[HSE06] (101) Ca5Mg4Y surface [P4/mmm, #123], 7.6 Å thick film (remark: doubtful: the cells may differ in a second way, such as a distortion that only some of them made, so their differences needn't come from the stated change): WF = 2.87 eV
[r²SCAN] MnFeCo2Ni4 [P-4m2, #115], Au_Ni (next to 4 Co, 2 Fe, 2 Mn and 4 Ni), 1 of 16 replaced: energy of substitution = 0.47 eV
[PBEsol] Mg2SiO4 [P-3m1, #164], Te_Si, 1 of 6 replaced: calculated widest band gap in the vicinity of the Fermi level = 3.101 eV, calculated ε(lowest unoccupied) − ε(highest occupied) = 3.101 eV [experiment: undoped Mg2SiO4 (forsterite, Pnma): optical gap = 7.5 eV (single crystal, onset of absorption, possibly excitonic, band gap may be higher, optical transmission)]
[PBEsol+DMFT] MgMn6P4 [P-6m2, #187]: max. long-lived d moment (PM state) = 2.262 μ_B, largest instantaneous d-shell magnetic moment = 2.781 μ_B
[HSE06] RhCo [I41/amd], (100) surface, 7.2 Å film (remark: doubtful: it includes the strain energy of another functional's geometry): surface energy per unit area = 1.87 J m-2
[PET-OMat-S (machine-learned potential)] Zr6FeGaSn [P-6, #174]: G_Hill = 48.19 GPa, polycrystalline Young's modulus (Hill) = 124.9 GPa, highest phonon frequency at q = 0 for the cell used in the calculation = 210.3 cm^-1, E_mix (ref. Zr6FeGa2 and Zr6FeSn2, both P-62m) = -0.097 meV/atom, Poisson's ratio (Voigt–Reuss–Hill average) = 0.295, longitudinal acoustic velocity (polycrystalline average) = 4.850 km/s
[r²SCAN] NbPd14Ag [P4/mmm, #123], Fe_Pd (site 1 of 5), 1 of 28 replaced: density of states N(E) averaged over approximately EF ± 0.4 eV = 0.911 states/eV per atom, spin polarization near the Fermi level = -8.97 %, cell spin magnetic moment = 5.128 μ_B, highest spin magnetic moment among all atomic sites = 3.657 μ_B
[HISS] (001) KInGe2O6 surface [C2/c, #15], 10.9 Å thick film (remark: doubtful: it includes the strain energy of another functional's geometry): surface energy per unit area = 1.16 J m-2